Calculations on the (01-18) surface of CaZr3C2N2 [R-3m] with DFT-r2SCAN yield a r2SCAN E_ads(NH3, molecular) of -0.71 eV.
With DFT-r2SCAN, we obtain for a Nd5NSe4(103) slab [#2] a r2SCAN E_ads(NH3, molecular) of -0.83 eV.
With DFT-r2SCAN, we obtain for a GaAlSb2(112) slab [#115] a r2SCAN E_ads(NH3, molecular) of -1.45 eV.
Calculations on a ScCu14Al(010) slab [#25] with DFT-r2SCAN yield a r2SCAN E_ads(NH3, molecular) of -1.33 eV.
Calculations on a Hf2Mn4Si5(011) slab [#72] with DFT-r2SCAN yield a r2SCAN E_ads(NH3, molecular) of -1.54 eV.
With DFT-r2SCAN, we obtain for the (10-14) surface of ScTiC2 [R-3m] a r2SCAN E_ads(NH3, molecular) of -0.81 eV.
Calculations on a rock-salt BaO(100) slab with DFT-r2SCAN yield a r2SCAN E_ads(NH3, molecular) of -0.48 eV.
Calculations on a LuTiO3(010) slab [#9] with DFT-r2SCAN yield a r2SCAN E_ads(NH3, molecular) of -1.10 eV.
Calculations on a ThGeO(021) slab [#63] with DFT-r2SCAN yield a r2SCAN E_ads(NH3, molecular) of -1.04 eV.
Calculations on the (001) surface of Zr4TaC5 [I4/m] with DFT-r2SCAN yield a r2SCAN E_ads(NH3, molecular) of -0.83 eV.
With DFT-r2SCAN, we obtain for the (112) surface of TiFeNi4Al2 [P4/mmm] a r2SCAN E_ads(NH3, molecular) of -1.38 eV.
Calculations on a Nb5C4(001) slab [#87] with DFT-r2SCAN yield a r2SCAN E_ads(NH3, molecular) of -0.98 eV.